Simulation summary

MgCuAs (P3m1, #156) by AM05 (remark: doubtful: it includes the strain energy of another functional's geometry) => enthalpy of formation -0.25 eV per atom
AuCu5 (Cmmm) by r2SCAN+D3(BJ)+SOC (remark: doubtful: it includes the strain energy of another functional's geometry) => enthalpy of formation -0.02 eV per atom
Cs2LiFeCl6 (Fm-3m) by DFT (PBEsol) (remark: not the ground state) => enthalpy of formation -1.55 eV per atom
VPd2Au (R3m, #160) by hybrid DFT (HSE06) (remark: doubtful: it includes the strain energy of another functional's geometry) => enthalpy of formation -0.16 eV per atom
Ag4Zn3 (P6/mmm, #191) by PET-MAD-S 1.6 (machine-learned potential) => enthalpy of formation 0.00 eV per atom
ScTi4Rh5 (P4/mmm, #123) by hybrid DFT (HSE06) (remark: doubtful: it includes the strain energy of another functional's geometry) => enthalpy of formation -0.97 eV per atom
SrCa2Pd2 (P4/mbm, #127) by hybrid DFT (HSE06) (remark: doubtful: it includes the strain energy of another functional's geometry) => enthalpy of formation -0.60 eV per atom
Ti2TaSiGe5 (C2, #5) by DFT (r2SCAN) => enthalpy of formation -0.36 eV per atom
Ba2MgH6 (Fm-3m, #225) by DFT (r2SCAN) => enthalpy of formation -0.55 eV per atom
Hf4TiN4 (I4/m, #87) by DFT (r2SCAN) => enthalpy of formation -1.80 eV per atom
NaAlI4 (I-4) by PBEsol+D3(BJ) (remark: doubtful: it includes the strain energy of another functional's geometry) => enthalpy of formation -1.15 eV per atom
Mg2InBi (Pmmn, #59) by hybrid DFT (HSE06) (remark: doubtful: it includes the strain energy of another functional's geometry) => enthalpy of formation -0.09 eV per atom
Hf6AuAs2 (P-62m, #189) by SOGGA (remark: doubtful: it includes the strain energy of another functional's geometry) => enthalpy of formation -0.68 eV per atom
YCoSn (Pnma, #62) by MACE-MPA-0 (machine-learned potential) => enthalpy of formation -0.51 eV per atom
Ag2TiTe3 (Cmc21) by hybrid DFT (HSE06) => enthalpy of formation -0.39 eV per atom
Sc2FeIn (P4/mmm, #123) by PET-OMat-S (machine-learned potential) => enthalpy of formation -0.31 eV per atom
Nb2Co3Sn (P6_3/mmc, #194) by r2SCAN+rVV10 => enthalpy of formation 0.00 eV per atom
RbCuCl3 (I4/mmm) by DFT (LDA) (remark: doubtful: it includes the strain energy of another functional's geometry) => enthalpy of formation -1.36 eV per atom
RbAgAu2Se2 (C2/m, #12) by DFT (PBEsol) => enthalpy of formation -0.38 eV per atom
AgGaTe2 (P2_1/c, #14) by DFT (r2SCAN) => enthalpy of formation -0.29 eV per atom [experimental value: AgGaTe2 (I-42d): formation enthalpy = -140.2 kJ/mol]
ZrRhPdAl (I-4m2, #119) by PET-OMat-S (machine-learned potential) => enthalpy of formation -0.85 eV per atom
Au3Ag3Ga (P63/m) by DFT (PBEsol) => enthalpy of formation -0.07 eV per atom
Sr2Pt2In (C2/c, #15) by MACE-MPA-0 (machine-learned potential) => enthalpy of formation -0.82 eV per atom
wolframite-type GaTaO4 by DFT (PBEsol) => enthalpy of formation -2.50 eV per atom
CsAgS3 (C2/c, #15) by DFT (r2SCAN) => enthalpy of formation -0.56 eV per atom
AgNCO (R-3) by r2SCAN+rVV10 => enthalpy of formation 0.35 eV per atom
CuAg3P4Se4 (Pm, #6) by PET-OMat-S (machine-learned potential) => enthalpy of formation -0.07 eV per atom
NbMo4SSe9 (Cm) by HSE06+D3(BJ) (remark: doubtful: it includes the strain energy of another functional's geometry) => enthalpy of formation -0.80 eV per atom
Fe4Sb4Se3S (P1) by DFT (PBEsol) => enthalpy of formation -0.40 eV per atom
MgPd5Zn2 (I4/mmm, #139) by vdW-DF-C09 (remark: doubtful: it includes the strain energy of another functional's geometry) => enthalpy of formation -0.57 eV per atom
LaGe (Cmcm, #63) by hybrid DFT (HSE06) (remark: doubtful: it includes the strain energy of another functional's geometry) => enthalpy of formation -0.96 eV per atom
SrMg6La5 (Immm, #71) by PET-MAD-S 1.6 (machine-learned potential) => enthalpy of formation -0.11 eV per atom